Simulation summary

K$_{4}$HgP$_{2}$ (space group R$\bar{3}$m), +1% biaxial strain parallel to (11$\bar{2}$0) by PBEsol -> electron band mass 0.29 m_e